Simulation summary

At the DFT-r2SCAN level, Mo3Ag [Pm-3m] shows a bulk modulus K of 236 GPa. At the DFT-PBEsol level, ZnSr$_{2}$N$_{2}$ [I4/mmm] shows a bulk modulus K of 73 GPa.